Computed values

C₃NbVW (I4mm, tetragonal), uniaxial strain ∥ [100]: +0.5%
functional: WC
density of states within about 0.2 eV of the Fermi level: 0.479 states/eV per atom